[PBE+U] LiSbVO₄ (P4₃22): largest on-site spin moment = 1.020 μB
[PBE+U] PbNi₃Hf₄O₁₂ (Pm): largest on-site spin moment = 1.800 μB
[HSE] olivine lithium manganese arsenate (remark: not the ground state): largest on-site spin moment = 4.261 μB
[GGA-PBE] Mn4Co11Si5 (R-3m): largest on-site spin moment = 2.990 μB
[GGA-PBEsol] CdNi₂Br₆, ultrathin sheet, uniaxial strain of -2% in the sheet plane, transverse to the shortest primitive vector: largest on-site spin moment = 1.338 μB, energy difference ΔE with respect to the unstrained lattice = 2.213 meV per atom, σ2D (uniaxial, tensile positive) = -0.806 N/m
[HSE] VNbO₄ (Cmmm), -4.5% strain along [100], no Poisson relaxation: largest on-site spin moment = 1.419 μB
[HSE] CdMnCl4, sheet, -2% uniaxial strain in its plane, at right angles to a shortest lattice vector: largest on-site spin moment = 4.568 μB
[PBE+U] AgVTiO₄ (Cmcm): largest on-site spin moment = 1.820 μB